Within HSE, the (11-20) surface plane of rhombohedral La2CoSi (space group R3m) (slab thickness = 8.1 Å) is found to have a valence band maximum below the vacuum level of 2.9 eV.
Within HSE, a slab model of the (100) surface of Pt4NiCu5 (thickness ≈ 13 Å, indices referred to the ordered cell) (remark: doubtful) is found to have a work function φ of 5.0 eV.
The Ag_{Zr} defect in tetragonal ZrO2 (space group P4_2/nmc) (dopant: Ag, 25%) was studied in SCAN+rVV10, where its calculated width of the largest electronic gap close to E_F equals 2.433 eV and its calculated energy of the lowest unoccupied state relative to the highest occupied state equals 0.000 eV. Measurements on undoped ZrO2 (tetragonal, P42/nmc) find a band gap of 5.8 eV.
triclinic CaMgP2Te5Se (space group P1) was studied in HSE06+D3, where its ⟨d_NN⟩ for Te equals 2.436 angstrom.
A slab model of the (10-10) surface of Ti6SnSb2 (~12 Å thick, indexed on the ordered crystal's axes, outermost Ti replaced by Hf) was studied in GGA-PBEsol (remark: doubtful: the cells may be in different spin or electronic states, so their differences needn't come from the stated change), where its work function φ equals 3.9 eV.
monoclinic Au3Ag2In3 (space group C2/m) was studied in r2SCAN+SOC, where its DOS near E_F (about ±0.4 eV) equals 0.296 states/eV per atom.
Within LDA, Bi substituting for Mn in L12 MnPt3 (space group Pm-3m) (1 in 8) (remark: doubtful) is found to have a DOS near E_F (about ±0.4 eV) of 0.803 states/eV per atom.
Within r²SCAN, the H_{i} (q = 0) defect in cubic GdAgCu4 (space group F-43m) (24-atom cell, chemical potentials of the pure elements) is found to have an E_f of 0.2 eV.
MgHgZn2Te2Se2 (space group P1) was studied in WC, where its calculated band gap equals 0.7 eV.
Within GFN1-xTB (tight binding), trigonal WTiMo2S8 (space group P3m1) (remark: doubtful: it relaxed to a cell whose proportions differ from the given one's by over 8%) is found to have a DOS near E_F (about ±0.4 eV) of 0.254 states/eV per atom.
The Y_{La} defect (15-fold site) in monoclinic La4Pd2Sn5 (space group C2/m) (sublattice concentration 1/12) was studied in BEEF-vdW (remark: doubtful: it includes the strain energy of another functional's geometry), where its substitutional energy equals 0.4 eV.
rhombohedral Nb2CSb (space group R-3m) was studied in r²SCAN, where its calculated band gap equals 0.0 eV.